Ru(acac) adsorbed on Ru(0001), acac: acetylacetonate by r2SCAN+rVV10//rev-vdW-DF2 (remark: the same calculation in rev-vdW-DF2 missed its lab check) → ΔEf [Ru(s), CH₄(g), H₂O(g), H₂(g) reference] 5.57 eV
V_OH defect (one H inside an O vacancy) in a-In-Ga-Zn-O with In:Ga:Zn = 2:3:1, mean over 4 sites with 2 In + 2 Ga around the site, Fermi level at the conduction band minimum, against ½O2 and ½H2 by HSE (remark: a learned potential made the glass; not checked against measurements) → E^f (q = +1) 3.64 eV
O₂ molecule at an interstitial site in amorphous InGaZnO with an In:Ga:Zn ratio of 2:1:1, at a site beside a void where it rests at charge 0 as a triplet O2 molecule, with O bonded to Zn at 2.43 Å, and O bonded to no metal, Fermi level at the conduction band minimum, against O2 gas by r²SCAN (remark: a learned potential made the glass; not checked against measurements, and a related check on crystals missed; without dispersion; one site in one model; in a larger cell the conduction band may take its electrons) → E^f (q = -1) 0.19 eV
self-trapped holes (a peroxide at charge +2) in amorphous In-Ga oxide (In:Ga = 1:2), on atoms within a few Å of an O site at the top of the valence band, originally bonded to Ga at 1.80 Å, In at 2.13 Å, In at 2.20 Å, Fermi level at the conduction band minimum, against the perfect film by r²SCAN (remark: a learned potential made the glass; not checked against measurements, and a related check on crystals missed; a single hole may be bound too weakly; one site in one model) → E^f (q = +1) 1.64 eV
atomic Cu adsorbed on Al-terminated θ-CuAl2(001) precovered with 9.6 Cl per nm², 1.46 nm² cell by rev-vdW-DF2 (remark: this method missed its lab check on clean surfaces; the surface itself rearranges; the layer rearranges into a lower form than its reference; an adsorbed atom has sunk below the surface; an adsorbed state may be short-lived; may include a further rebuilding of the surface) → E_form relative to bulk Cu -0.34 eV, change in adsorption energy relative to the clean surface (positive = weaker binding) -0.74 eV
interstitial H near the interface of nitrided SiO2 on the polar faces of 4H-SiC, 1.0 Å into the 4H-SiC from interface 1, the Si face, (0001), of 4H-SiC against nitrided SiO2, bonded to 1 C + 1 Si at charge +1, bonded to 2 Si at charge -1, Fermi level at the VBM of 4H-SiC, against H2 molecules by r²SCAN (remark: one site in one model; its depth differs with its charge; not checked against measurements) → defect formation energy E_f for q = -1 3.68 eV
SiH₃ on the Si-terminated (021) facet of TiSi₂ in the C49 structure (axis convention a < c < b) by optB88-vdW//rev-vdW-DF2 (remark: the same calculation in rev-vdW-DF2 missed its lab check) → formation energy (reference species: SiH₄(g), H₂(g)) -0.90 eV
CH3NC adsorbed on Al/Ir-terminated IrAl(110) by RPBE//rev-vdW-DF2 (remark: the same calculation in rev-vdW-DF2 missed its lab check) → E_form (ref. CH₄(g), NH₃(g), H₂(g)) 2.72 eV
CHCCHCHCHC adsorbed on Rh(211) by rev-vdW-DF2 (remark: this method missed its lab check) → formation energy (reference species: CH₄(g), H₂(g)) 4.93 eV
a-In-Ga-O (In:Ga = 3:1) containing an O_i defect, at a site where it rests at charge 0 as a peroxide ion, with O bonded to Ga at 2.04 Å, In at 2.14 Å, and O bonded to In at 2.16 Å, In at 2.32 Å, In at 2.40 Å, Fermi level at the conduction band minimum, against ½O2 by HSE (remark: a learned potential made the glass; not checked against measurements, and a related check on crystals missed; one site in one model) → E^f (q = 0) 0.96 eV, E^f (q = -2) 0.03 eV
CH₂NCH(ads) on TaSi₂(101̄2) with Si termination by RPBE//rev-vdW-DF2 (remark: the same calculation in rev-vdW-DF2 missed its lab check; the surface itself rearranges) → E_form (ref. CH₄(g), NH₃(g), H₂(g)) 3.14 eV
interstitial O₂ in low-density a-InGaZnO₄ (4.75 g/cm³), at a site beside a void where it rests at charge 0 as a triplet O2 molecule, with O bonded to no metal, and O bonded to no metal, Fermi level at the conduction band minimum, against O2 gas by HISS (remark: a learned potential made the glass; not checked against measurements, and a related check on crystals missed; without dispersion; one site in one model) → E^f (q = 0) -0.02 eV, E^f (q = -1) -0.82 eV
oxygen vacancy near the a-Al₂O₃/a-In₃GaZn₂O₈ interface, 2.3 Å into the amorphous In3GaZn2O8 from interface 1, at a site bonded to 2 Ga + 1 Zn, Fermi level at the VBM of amorphous In3GaZn2O8, against O2 molecules by HISS (remark: one site in one model; not converged with the cell's size; not checked against measurements) → defect formation energy E_f for q = +1 1.47 eV
CH₂OH(ads) on Mo₅Si₃(110) with Si termination by RPBE//rev-vdW-DF2 (remark: the same calculation in rev-vdW-DF2 missed its lab check) → E_form (ref. CH₄(g), H₂O(g), H₂(g)) 1.71 eV
N on O's site in amorphous In-Ga oxide (In:Ga = 2:1), at an O site originally bonded to Ga at 1.90 Å, In at 2.03 Å, In at 2.18 Å, Fermi level at the conduction band minimum, against ½N2 and ½O2 by HISS (remark: a learned potential made the glass; not checked against measurements, and a related check on crystals missed; a single hole may be bound too weakly; one site in one model) → E^f (q = 0) 4.82 eV
CH3CH(O)CH2NCH adsorbed on Ni-terminated δ-Ni2Si(100) (axes b < a < c) by rev-vdW-DF2 (remark: this method missed its lab check) → E_f (vs. CH₄(g), NH₃(g), H₂O(g), H₂(g)) 3.27 eV
CHNH₂* on N/Ti-terminated TiN(100) by RPBE//rev-vdW-DF2 (remark: the same calculation in rev-vdW-DF2 missed its lab check) → E_form (ref. CH₄(g), NH₃(g), H₂(g)) 2.72 eV
Mo(111) with adsorbed BCl₂ by optB88-vdW//rev-vdW-DF2 (remark: the same calculation in rev-vdW-DF2 missed its lab check) → E_form (ref. HCl(g), BH₃(g), H₂(g)) -3.32 eV
CH2NC adsorbed on Co(0001) by rev-vdW-DF2 (remark: this method missed its lab check) → E_form (ref. CH₄(g), NH₃(g), H₂(g)) 3.22 eV
one F atom replacing one O atom in amorphous In-Ga-Zn oxide (In:Ga:Zn atomic ratio 1:1:2), at an O site originally bonded to Ga at 1.92 Å, Zn at 1.94 Å, Zn at 2.03 Å, In at 2.20 Å, Fermi level at the conduction band minimum, against ½F2 and ½O2 by DD-PBE0 (remark: a learned potential made the glass; not checked against measurements; one site in one model; the ion has left its site, so it's more like an interstitial near a neutral vacancy; includes a lasting rearrangement of the glass) → E^f (q = -1) 0.45 eV
an O vacancy near the interface of amorphous HfO2 on amorphous In2O3, 1.7 Å into the amorphous HfO2 from interface 2, at a site bonded to 3 Hf + 1 In, Fermi level at the VBM of amorphous In2O3, against O2 molecules by HISS (remark: one site in one model; a nearby site is lower; a lower state of another sort isn't counted; a lower structure may be missing; not checked against measurements) → defect formation energy E_f for q = +2 -3.48 eV
interstitial N₂ in amorphous Ga-Zn-O (Ga:Zn = 5:1), at a site beside a void where it rests at charge 0 as an N2 molecule, with N bonded to no metal, and N bonded to no metal, Fermi level at the conduction band minimum, against N2 gas by DD-PBE0 (remark: a learned potential made the glass; not checked against measurements; without dispersion; one site in one model) → E^f (q = 0) 1.04 eV
N on O's site in amorphous In-Ga-Zn oxide (In:Ga:Zn = 2:1:2), at an O site originally bonded to Ga at 1.90 Å, Zn at 2.05 Å, Zn at 2.05 Å, Zn at 2.05 Å, Fermi level at the conduction band minimum, against ½N2 and ½O2 by HSE (remark: a learned potential made the glass; not checked against measurements, and a related check on crystals missed; one site in one model) → E^f (q = +1) 4.13 eV, E^f (q = -1) 3.95 eV
TiCl₂ on Al-terminated gamma-TiAl(110) by r2SCAN+rVV10//rev-vdW-DF2 (remark: the same calculation in rev-vdW-DF2 missed its lab check; the energy of spin polarization is rev-vdW-DF2's; the slab's lower magnetic state isn't used) → E_form (ref. Ti(s), HCl(g), H₂(g)) -4.02 eV